Formula; Space group; System; Theory; Remark; Result
α-Al2O3; R-3c; S on O's site, charge +1, spin 1/2, about C2 symmetry, nucleus: O with 4 Al at 1.83 to 1.98 Å, 2.91 Å from the atom with the most spin, mean of 2 alike; HSE06; this charge is never the stable one; "¹⁷O isotropic hyperfine coupling constant -2.35 MHz; ¹⁷O dipolar hyperfine coupling T (A∥ = a_iso + 2T) -2.22 MHz; net spin within the atom's Voronoi cell 0.012 electrons; p-projected spin magnetization within the atom's PAW sphere 0.010 electrons"
the gas-phase protolysis Pt(CH3)2CpCl + HCl → Pt(CH3)CpCl2 + CH4; -; -; r2SCAN-D4//ωB97X-D3(BJ); the same calculation in ωB97M-V missed its lab check on activation energies; enthalpy of the singlet transition state for step 2 of 2 relative to the separated reactants at 298 K 120.0 kJ/mol
elementary step *CH2CHCCH → *CHCHCCH + *H on tetragonal-phase MoSi2(110) with mixed Mo/Si termination; -; -; harmonic transition-state theory on rev-vdW-DF2; this method missed its lab check on barriers; "log10(k1/s⁻¹), forward step, T = 200 °C 8.5; log10(k1/s⁻¹), forward step, T = 300 °C 9.4; log10(k1/s⁻¹), forward step, T = 400 °C 10.0; base-10 logarithm of the per-site reverse rate constant in s⁻¹ at 300 °C and unit coverages 8.7; log10 of the reactive sticking probability at 300 °C 0.0"
AuAl; P21/m, No. 11; rearranged defect that started as N on the Au site, starting from Au Wyckoff 2e (nearest neighbor Al, 2.59 Å), monoclinic β = 92°; LAK + defect scattering theory; "not checked against measurements; a host atom left its site as it relaxed"; Δρ0,avg/c in the dilute limit 28.9 μΩ cm per at.%
polar Pca2₁ HfO2 containing Gd on 12.5% of cation sites together with compensating O-site vacancies on 3.12% of O sites; -; (111) film, -2% biaxial strain, Hf28Gd4O62 SQS cell, homogeneous polarization switching with polar and spacer layers interchanged; r2SCAN+rVV10; "this method missed its lab check; includes an atom's hop to another site; real films switch at far lower fields"; "homogeneous-switching coercive field from the path's steepest slope, forward 12.0 MV/cm; intrinsic coercive field for backward switching, from the steepest slope of the energy path 4.0 MV/cm"
elementary step SiCl3CH3* + * → SiCl2CH3* + Cl* on Mo5Si3(110) with Si termination; -; -; RPBE//rev-vdW-DF2; not checked against measurements; ΔE_rxn (species adsorbed separately) -0.62 eV
Rh(CH2CHCH2)2(CH2CHCH) adsorbed on the Rh(100) surface; -; -; RPBE//rev-vdW-DF2; "the same calculation in rev-vdW-DF2 missed its lab check; a bond is so stretched that an adsorbate may be little more than its pieces; some starts fell apart, so it may be short-lived"; E_f [reference phases: Rh(s), CH4(g), H2(g)] 10.06 eV
wurtzite aluminum nitride; -; substitutional calcium on the aluminum site paired with substitutional sulfur on the nitrogen site, energetically preferred configuration in each charge state; DD-r2SCAN; not checked against measurements; "transition level ε(+1/0) measured from the VBM 1.31 eV; d(ET − EV)/dp, +1/0 level 2 meV/GPa; ∂(E_CBM − ε(+1/0))/∂P 42 meV/GPa"
amorphous-phase InGaZnO4; -; "O atom (bonded to 3 In and 1 Ga; 3.56 Å from the defect) at an O vacancy with one H 2.6 Å away (charge -1; as H on metal; the missing O was bonded to 1 In, 1 Ga and 1 Zn; the metals nearest to the vacant site are In at 1.5 Å, Ga at 1.6 Å, Ga at 2.6 Å, Ga at 3.5 Å and Ga at 3.6 Å)"; LAK on r2SCAN geometries; "such values missed their lab check; a learned potential made the glass; the structure isn't a minimum in HSE06; metals trap two of the electrons, and in HSE06 such forms are almost never as stable as charge +1"; ¹⁷O quadrupolar coupling constant C_Q -2.17 MHz
gas-phase adduct of RhCl(CO) with Cl2 preceding oxidative addition to form RhCl3(CO); -; spin triplet; ωB97X-D3(BJ); -; "entropy relative to the separated reactants at 298 K and 1 bar -109.6 J/(mol K); net Hirshfeld charge on the first reactant moiety -0.10 e; excess of spin-up over spin-down electrons on the first reactant's atoms 1.92"
BN; F-43m; Zn on B's site, charge +1, spin 1, about C3v symmetry, nucleus: B with 4 N at 1.56 to 1.57 Å, 2.78 Å from the atom with the most spin, mean of 6 alike; r2SCAN on HSE06 geometries; in a test radical the isotropic part was over 25% off the all-electron value; "isotropic hyperfine parameter a for ¹¹B -2.18 MHz; A_dip(¹¹B) (A∥ = A_iso + 2A_dip) 0.20 MHz"
wurtzite-type AlN with magnesium substituted on 8.33% and titanium on 8.33% of the cation sites; -; ε = -2% (biaxial), (0001) film, Al40Mg4Ti4N48 SQS supercell, collective wurtzite-to-wurtzite inversion via the layered-hexagonal geometry; LDA; "the same calculation in r2SCAN+rVV10 missed its lab check; real films switch at far lower fields"; "homogeneous-switching coercive field from the path's steepest slope, forward 38.2 MV/cm; intrinsic coercive field for backward switching, from the steepest slope of the energy path 36.6 MV/cm"
gaseous Sn(CH2SiMe3)Cl3; -; name: trichloro(trimethylsilylmethyl)tin; binary-encounter-Bethe (BEB) theory on G0W0 levels//ωB97X-D3(BJ); not checked against measurements; "total ionization cross section at an incident electron energy of 100 eV 27.9 Å²; total ionization cross section at an incident electron energy of 200 eV 21.4 Å²; total ionization cross section at an incident electron energy of 500 eV 12.2 Å²; total ionization cross section at an incident electron energy of 1000 eV 7.27 Å²"
Ge diffusion along the coincidence interface of Cu(111) with Ta-terminated WC-type TaN(0001); -; matched at 4:3 surface cells, rotated by 30°, TaN strained by -0.6% and -0.6%; PBEsol; "the same calculation in r2SCAN missed its lab check; an idealized interface"; "energy of substitutional Ge relative to the lowest-energy Ge configuration there 0.00 eV; energy of the Ge_Cu–v_Cu pair above the most favourable Ge configuration there 0.43 eV; excess energy of interstitial or interstitialcy Ge over the most favorable Ge state there 0.90 eV"
loss of one H atom from adsorbed BH3 to the Ir(211) surface, leaving BH2* and H*, at a boron precoverage of 3.7 atoms per nm²; -; slab area 1.09 × 10⁻¹⁴ cm² per cell; optB88-vdW//rev-vdW-DF2; "the same calculation in rev-vdW-DF2 missed its lab check on clean surfaces' barriers; an adsorbed state may be short-lived; no saddle was found on the path; the top lies below the separated reactants or products"; maximum energy along the proposed path relative to the separately adsorbed products -0.03 eV
VN (vanadium nitride); P-6m2, No. 187; Si impurity, element-rich limits at μi = μi(pure element) or where a vacancy formation energy reaches zero, other compounds neglected; RPBE on r2SCAN geometries; "the same calculation in r2SCAN missed its lab check; this route is in doubt"; "equilibrium activation energy for diffusion by the V vacancy mechanism, relative to its most stable site (V-rich limit) 5.92 eV; equilibrium activation energy for diffusion by the N vacancy mechanism, relative to its most stable site (V-rich limit) 4.14 eV; equilibrium activation energy for diffusion by the V vacancy mechanism, relative to its most stable site (N-rich limit) 3.97 eV; equilibrium activation energy Q for diffusion via N vacancies in the N-rich limit, measured from its lowest-energy site 9.98 eV"
reaction PtCl2(CO)2* → PtCl2(CO)* + CO* on Si-terminated PtSi(011) (axes b < a < c) precovered with 15.8 Si per nm²; -; slab area 1.58 × 10⁻¹⁴ cm² per cell; RPBE//rev-vdW-DF2; "the surface itself rearranges; an adsorbed state may be short-lived; the search may have missed a lower arrangement of the layer; only an estimate, as no saddle converged"; Ea from the adsorbed reactant 0.37 eV
amorphous Ga-Zn oxide (Ga:Zn = 1:5); -; "O atom (bonded to 4 Zn; 2.83 Å from the defect) at interstitial H (charge -1; as H on metal; nearest metals Zn at 1.6 Å, Zn at 1.8 Å, Zn at 3.0 Å, Zn at 3.0 Å and Zn at 3.2 Å)"; r2SCAN; "not checked against measurements; a learned potential made the glass; usually not the lowest form at this charge; without the cell's charged background, about 0.2 eV higher per unit of positive charge; with the core hole its sign may differ"; "initial-state oxygen 1s core-electron binding energy minus its mean value in the film without defects 0.15 eV; change in the atom's initial-state O 1s binding energy on introducing the defect -0.27 eV"
GaN(10-10), with one NH2 on each top Ga and one H on each top N; -; band of the Ga-N stretch of NH2 bonded to Ga (4 modes per cell) at the reacting site before the step N-H* + HfCl4 → N-HfCl3* + HCl, 1.0 nm² cell; r2SCAN+rVV10; -; "intensity-weighted mean harmonic frequency 602 cm⁻¹; harmonic frequency ω of the deuterated analog (D for H) 582 cm⁻¹"
Si–C bond-breaking reaction between H2O and the organosilicate low-k model compound Si(OH)3-CH3 in the aqueous phase; -; explicit solvation +6 H2O, pure water, dissociative mechanism; PBE0-D3(BJ)/SMD//B3LYP-D4; this method missed its lab check; "Gibbs free energy of the reactant complex relative to the separated reactants at 25 °C 3.4 kJ/mol; Gibbs energy of the first transition state relative to the separated reactants (Si-C breaks and 3 H transfers, 25 °C) 181.3 kJ/mol; Gibbs free energy of the intermediate (bond cleaved, nothing in its place) relative to the separated reactants at 25 °C 110.3 kJ/mol; Gibbs free energy of the product complex relative to the separated reactants at 25 °C -74.3 kJ/mol"
reconstructed clean m-ZrO2(001) surface; -; recoil ejection of O from the surface, PKA: outermost O with 2 O–Zr bonds to the surface, direction: outward normal, cell: 1.07 nm², temperature: 0 K; RPBE on r2SCAN geometries; not checked against measurements; ΔE for removal of neutral O to infinity (all atoms frozen) 8.91 eV
Mg diffusion along the (11-21)[1-100] symmetric tilt grain boundary in hcp Ru; -; -; r2SCAN; this method missed its lab check; "energy of substitutional Mg relative to the lowest-energy Mg configuration there 0.00 eV; energy of the Mg_Ru–v_Ru pair above the most favourable Mg configuration there 1.61 eV"
atomic H adsorbed on Si-terminated C54-TiSi2(111) precovered with 17.6 H per nm²; -; slab area 1.36 × 10⁻¹⁴ cm² per cell; RPBE//rev-vdW-DF2; "the same calculation in rev-vdW-DF2 missed its lab check on clean surfaces; the surface itself rearranges; the layer has a lower arrangement that the search missed; the search may have missed a lower arrangement of the layer; may include a further rebuilding of the surface"; "E_form (ref. H2(g)) -0.07 eV; shift in adsorption energy vs. the clean surface (positive if weaker) 0.05 eV"
OsAl; Pm-3m, No. 221; substitutional rhodium on the aluminum site, element-rich limits at μi = μi(pure element) or where a vacancy formation energy reaches zero, other compounds neglected; PBEsol on r2SCAN geometries; not checked against measurements; "heat of solution of bulk rhodium at the Os-rich limit 1.20 eV; heat of solution of bulk rhodium at the Al-rich limit 1.91 eV"
a-HfO2 with F coverage of 6.7 nm⁻²; -; "surface Hf atom (bonded to 5 O and F, and to C of the adsorbate; 3.3 Å below the adsorbate-free surface's top heavy atom) beside intact adsorbed InMe3, at a coverage of 0.84/nm²"; r2SCAN+rVV10; "one small patch, and a learned potential made the glass; the surface is metastable, as it has a lower form"; "min. Hf-O bond distance 1.99 angstrom; Hf-O bond length (max) 2.60 angstrom; bond length d(Hf-F) 2.11 angstrom; distance from surface Hf to the bonded C atom of the adsorbate 2.72 angstrom"
the reactant complex of the gas-phase protolysis HfI4 + (CH3)2NNH2 → Hf(CH3N(CH3)NH)I3 + HI; -; singlet; PW6B95-D3(BJ)//ωB97X-D3(BJ); not checked against measurements; enthalpy at 298 K with respect to the infinitely separated reactants -102.5 kJ/mol
tungstenite (tungsten disulfide); P63/mmc, No. 194; substitutional niobium on the tungsten site paired with the sulfur vacancy, 2H polytype, at the measured lattice, charge -1, atom: S with 2 W at 2.37 Å and 1 Nb at 2.42 Å, 2.4 Å from the defect; r2SCAN; -; "ground-state Bader charge of S -0.75 e; Bader charge difference Δq of S (defective minus pristine crystal) -0.07 e"
elementary step cyclo[C(CH3)(NCH3)N(CH3)Si]* → SiN(C(CH3)(NCH3))(CH3)* on the Ni(111) surface; -; -; rev-vdW-DF2; the saddle has no imaginary mode on a rigid slab; "TS C···Si distance (bond cleavage) 2.76 angstrom; net Bader charge of the adsorbate at the transition state 0.02 e; ZPE difference between transition state and initial state 0.00 eV"
amorphous In-Ga-O with In:Ga = 1:5; -; O atom (bonded to 3 Ga at 1.86 to 2.13 Å), non-defective cell, melt-quench realization 3; r2SCAN; "such values missed their lab check; a learned potential made the glass"; "¹⁷O quadrupolar coupling constant C_Q 5.72 MHz; η (EFG) 0.27"
an O vacancy with added H near the interface of amorphous La2O3 on amorphous SiO2; -; 0.5 Å into the amorphous La2O3 from interface 1; HISS; "one site in one model; shallow levels aren't counted; the passivant doesn't stay bonded at the defect; a nearby site is lower; a lower state of another sort isn't counted; includes a wider rearrangement of the stack"; "equilibrium trap charge state with EF at Ev of a-La2O3 3 e; stable charge state at the CBM of amorphous La2O3 -1 e"
wurtzite-structure AlN with 33.3% of its cation sites occupied by Y; -; ε = -2% (biaxial), (0001) film, Al32Y16N48 SQS supercell, collective wurtzite-to-wurtzite inversion via the layered-hexagonal geometry; PBEsol; -; spontaneous polarisation along c, taken as half the switched charge 116.5 μC/cm²
Zr_Co in CoSi(100) (Co/Si-terminated, site depth 0.9 Å); -; Zr displaced from the lattice site after relaxation; rev-vdW-DF2; "this method missed its lab check on pure metals; the clean slab may be magnetic; run without spin, though it may be magnetic; a host atom moved far off its site"; substitution energy ΔE_sub (Zr source: solid Zr, Co sink: bulk ferromagnetic Co) -0.24 eV